- Cs2CeSnSe4 (P2/m, No. 10): r²SCAN+SOC valence-band spin splitting 0.00 meV, valence-band linear Rashba/Dresselhaus spin-splitting coefficient 0.00 eV Å, spin splitting of the conduction band 0.00 meV, spin-splitting coefficient αCB 0.00 eV Å
- monoclinic K2TeCl6: r²SCAN+SOC valence-band spin splitting 0.00 meV, valence-band linear Rashba/Dresselhaus spin-splitting coefficient 0.00 eV Å, spin splitting of the conduction band 0.00 meV, spin-splitting coefficient αCB 0.00 eV Å